DFT results

r²SCAN run on amorphous InGaZnO4, Zn atom (bonded to 4 O; 3.91 Å from the defect) at an O vacancy holding one H (charge +1; as H on metal; the missing O was bonded to 1 Ga and 2 Zn; nearest metals Ga at 1.7 Å, Zn at 2.2 Å, Zn at 2.3 Å, Ga at 3.2 Å and Ga at 3.4 Å) (remark: such values missed their lab check; a learned potential made the glass) finished: ⁶⁷Zn quadrupole coupling constant (C_Q) = 16.2 MHz, asymmetry ηQ of the quadrupole coupling tensor = 0.88